DFT results

Formula; Symmetry; Case; Theory; Result
Cd2SnSe3S; No. 8; ε_[001] = +2.4%, uniaxial; HSE06; electron band mass 0.20 m_0
CdGa3; No. 65; ε_[010] = +2%, uniaxial; BEEF-vdW; average volume per atom 21.1 Å³ per atom
Ir5Pd; No. 123; in the Pt5Pd lattice; PBEsol; "mean density of states in a window of roughly ±0.2 eV centred on EF 1.153 states/eV per atom; G_VRH 154.1 GPa; Young's modulus (Voigt–Reuss–Hill average) 384.4 GPa; C11 483.4 GPa; C12 128.9 GPa; C13 164.3 GPa"
C14H8Hg2I4S6; P-1; +0.75% biaxial strain in the (001) plane; HSE06+D3; "longest Hg bond length in the first coordination shell 2.864 Å; lattice strain perpendicular to the (001) planes -0.914 %"